Compound; System; Theory; Remark; Initial-state energy E_IS referenced to the isolated neutral passivated dangling bond and HCl(g) [eV]; Saddle-point energy measured from the neutral passivated site and a gas-phase HCl molecule at infinite separation [eV]; ΔE of reaction, isolated reactants to isolated products [eV]
near-interface Si dangling bond with two O and one Si back-bonds at SiO₂ on Si(110); 1.4 Å into the amorphous SiO2 from interface 1, total charge 0, reaction: Si-H + HCl → Si-Cl + H2; HSE; "one path at one site in one model; not checked against measurements"; 0.53; 1.86; -0.22